First-principles data

Calculations on Br3Cs4Si (P-42m) with DFT-r2SCAN yield a computed band gap Eg of 1.3 eV.
Calculations on Cs2Ba2OTe2 (I4/mmm) with DFT-HSE06 yield a computed band gap Eg of 3.4 eV.
Calculations on Zr3Ta2Ga2Si (Cmcm) with DFT-HSE06 yield a computed band gap Eg of 0.0 eV.
With DFT-HSE06, we obtain for Cd3Fe2Li5Mn2Rb7Se14 (Cm) a computed band gap Eg of 1.9 eV.
With DFT-HSE06, we obtain for Ca2AsI (Fd-3m) a computed band gap Eg of 2.2 eV.
With DFT-r2SCAN, we obtain for CaMoN3 (C2/m) a computed band gap Eg of 1.2 eV.
With DFT-r2SCAN, we obtain for FeTaO4 (Pmc21) a computed band gap Eg of 1.9 eV.
Calculations on CoFe7Rh6 (R-3) with DFT-r2SCAN yield a computed band gap Eg of 0.0 eV.
When Li3N (P6/mmm) is measured, the band gap is 2.2 eV (300 K). Calculations on Li3N (P6/mmm) with DFT-r2SCAN yield a computed band gap Eg of 1.5 eV.
Calculations on B3HO5 (P21) with DFT-HSE06 yield a computed band gap Eg of 9.7 eV.
Calculations on Mo3RbSe3 (P63/m) (start: HSE06) with GW (G0W0 from HSE06) yield a computed band gap Eg of 0.5 eV.
With DFT-HSE06, we obtain for Br2CaF8 (I422) a computed band gap Eg of 4.9 eV.